Crystal & Space group & Method & net magnetization [μB per atom] \\
\hline
cubic perovskite BaNbO3 & Pm-3m, No. 221 & DFT (r2SCAN) & 0.0 \\
monoclinic CaB2C16 & Cm, No. 8 & DFT (r2SCAN) & 0.0 \\
Mg3GaN3 & P2/m & HSEsol & 0.0 \\
orthorhombic Bi2MnO4 & Imm2, No. 44 & r2SCAN+U & 0.0 \\
trigonal AuSbTe & P3m1, No. 156 & r2SCAN+rVV10 & 0.0 \\
rhombohedral K6Na6WO6 & R-3, No. 148 & DFT (r2SCAN) & 0.0 \\
LiSnSb & P4/nmm & DFT (r2SCAN) & 0.0 \\
orthorhombic MgP2 & Pna2_1, No. 33 & DFT (r2SCAN) & 0.0 \\
rhombohedral CaGa2Si2As4 & R-3m, No. 166 & r2SCAN+rVV10 & 0.0 \\
orthorhombic RbCuHfTe3 & Cmcm, No. 63 & r2SCAN+rVV10 & 0.0 \\
rhombohedral diantimony tritelluride & R-3m, No. 166 & HSE06+D3 & 0.0 \\
MgSb2O6 & P42/mnm & DFT (r2SCAN) & 0.0 \\